First-principles data

When Li₂SrSiTe₄ (I4̄2m) (biaxially strained by +0.8% in the (001) plane) is calculated with MACE-MPA-0 (machine-learned potential), the lowest ω_opt(Γ) (< 0 if imaginary) is 38.17 cm-1.
We ran HSE06 on ordered BaGa₀.₅Al₃.₅ (P4̄m2) and found that its lowest ω_opt(Γ) (< 0 if imaginary) is 35.34 cm-1.